We ran r2SCAN+rVV10 on bare W(110) following sulfur adsorption, 7.1 × 10¹⁴ cm⁻² S added (0.85 nm² supercell) and found that its back bonds broken per computational cell is 0.

When H-terminated Ge(100)-(2×1), one H per dimer atom, after substituting F for 3.1 H per nm² (1.28 nm² supercell) is calculated with r2SCAN+rVV10, the back bonds broken per computational cell is 0.

When GaN(10-10), with one NH2 on each top Ga and one H on each top N, after adsorbing 1.0 HCl per nm² (0.99 nm² cell) is calculated with r2SCAN+rVV10, the back bonds broken per computational cell is 0.

When S-covered ZrN(100) at a coverage of 1.2 S atoms/nm², starting from the clean surface (0.84 nm² supercell) is calculated with r2SCAN+rVV10, the back bonds broken per computational cell is 0.

We ran r2SCAN+rVV10 on Cl-covered AlN(10-10) at a coverage of 8.6 Cl atoms/nm², starting from the clean surface (0.93 nm² supercell) (remark: a rebuilt layer, which a real surface needn't reach) and found that its back bonds broken per computational cell is 7.

When reconstructed amorphous Si3N4 containing F and NH, after uptake of 1.7 HF per nm² (1.16 nm² supercell) is calculated with r2SCAN+rVV10 (remark: a rebuilt layer, which a real surface needn't reach; one patch of a glass that a learned potential made), the back bonds broken per computational cell is 8.

We ran r2SCAN+rVV10 on the initially clean α-MoO3(010) surface after adsorption of 10.8 HF molecules per nm² (1.29 nm² supercell) (remark: a rebuilt layer, which a real surface needn't reach; the slab may be too thin) and found that its back bonds broken per computational cell is 6.

We ran r2SCAN+rVV10 on Br-substituted a-Al2O3 (initially bare, 5.4 O nm⁻² replaced, 2 Br for each) (1.11 nm² supercell) (remark: a rebuilt layer, which a real surface needn't reach; one patch of a glass that a learned potential made; the slab may be too thin) and found that its back bonds broken per computational cell is 12.

We ran r2SCAN+rVV10 on initially bare rutile TiO2(110), after replacing 1.7 O per nm² by S (1.15 nm² supercell) (remark: sensitive to the slab's thickness) and found that its back bonds broken per computational cell is 0.

We ran r2SCAN+rVV10 on rearranged bare monoclinic ZrO2(001) after replacement of 0.9 O/nm² with 2 Br each (1.07 nm² supercell) and found that its back bonds broken per computational cell is 0.

We ran r2SCAN+rVV10 on Ir(111)-O(2×2) at θ_O = 1/4 ML in fcc sites, after 7.9 nm⁻² of F adsorb (1.02 nm² supercell) (remark: a rebuilt layer, which a real surface needn't reach) and found that its back bonds broken per computational cell is 4.

When reconstructed fluorinated h-La2O3(0001) with F, after substitution of 5.0 O nm⁻² by 2 F apiece (1.20 nm² supercell) is calculated with r2SCAN+rVV10, the back bonds broken per computational cell is 0.

We ran r2SCAN+rVV10 on initially bare Au(111), after adsorbing 6.9 Cl per nm² (0.87 nm² cell) (remark: a rebuilt layer, which a real surface needn't reach) and found that its back bonds broken per computational cell is 8.

When C54-TiSi2(001), restructured from the clean surface, after adsorbing 7.7 I per nm² (1.57 nm² supercell) is calculated with r2SCAN+rVV10 (remark: a rebuilt layer, which a real surface needn't reach), the back bonds broken per computational cell is 17.